TiAl [I41/amd]
functional: r²SCAN
D(EF): 0.42 per eV per atom

V3Fe3C [Fd-3m]
functional: r²SCAN
D(EF): 0.72 per eV per atom

Ti₃IrSe₈ [R3̄m]
functional: r²SCAN+rVV10
D(EF): 0.37 per eV per atom

Pd₂Cu₂Zn₃ [C2/m]
functional: r²SCAN
D(EF): 0.26 per eV per atom

BaAg₃Ga₂ [Cmcm]
functional: r²SCAN
D(EF): 0.46 per eV per atom

TaPd₅Pt₂ [Pbam]
functional: r²SCAN
D(EF): 0.65 per eV per atom

SrAuGa4 [Cmcm]
functional: r²SCAN
D(EF): 0.24 per eV per atom

ScCd₃ [P6₃/mmc]
functional: r²SCAN
D(EF): 0.56 per eV per atom

MgRh₂In [P4/mmm]
functional: r²SCAN
D(EF): 0.34 per eV per atom

FeAgZn2 [R-3m]
functional: r²SCAN
D(EF): 0.38 per eV per atom

MoRh₄Zn₃ [P4/mmm]
functional: r²SCAN
D(EF): 0.35 per eV per atom

ZrTiSb [Pnma]
functional: r²SCAN
D(EF): 0.50 per eV per atom

Ca₂Pt₃AgSi₄ [P4̄m2]
functional: r²SCAN
D(EF): 0.38 per eV per atom

Ba₆PdAgAu₂ [R3]
functional: r²SCAN
D(EF): 0.65 per eV per atom

Fe5Ni4 [I4/mmm]
functional: r²SCAN
D(EF): 0.75 per eV per atom

Y₈CAs₃Te₃ [R3̄m]
functional: r²SCAN+rVV10
D(EF): 0.64 per eV per atom

Y5AsP4 [Immm]
functional: r²SCAN
D(EF): 0.075 per eV per atom

La₆AgGa₅ [Immm]
functional: r²SCAN
D(EF): 0.86 per eV per atom

CsPdNpSe₃ [Cmcm]
functional: r²SCAN+rVV10
D(EF): 0.43 per eV per atom

LiCeZr₂N₄ [Cmcm]
functional: r²SCAN
D(EF): 0.40 per eV per atom

LaCu₂GaSn [P4/nmm]
functional: r²SCAN
D(EF): 0.39 per eV per atom

ScCoIrB₂ [I4̄m2]
functional: r²SCAN
D(EF): 0.37 per eV per atom

TaNb₃Mo₈ [Immm]
functional: r²SCAN
D(EF): 0.43 per eV per atom

Ag₅Al₇ [Pmm2]
functional: r²SCAN
D(EF): 0.31 per eV per atom

W₃Mo₅ [Im3̄m]
functional: r²SCAN
D(EF): 0.47 per eV per atom

La₁₂Ni₅Ga [Immm]
functional: r²SCAN
D(EF): 0.87 per eV per atom

BiSb2 [C2/m]
functional: r²SCAN+rVV10
D(EF): 0.016 per eV per atom

Bi₅Cu₂O₁₂ [C2/m]
functional: r²SCAN+U
D(EF): 0.22 per eV per atom

SrAgGa2Ge [Imm2]
functional: r²SCAN
D(EF): 0.23 per eV per atom

MgCu₄Zn₃ [P4/mmm]
functional: r²SCAN
D(EF): 0.25 per eV per atom

MnAu₃Al₂ [Cmmm]
functional: r²SCAN
D(EF): 0.29 per eV per atom

Nb₆Mo₃Mn [P2₁/m]
functional: r²SCAN
D(EF): 0.77 per eV per atom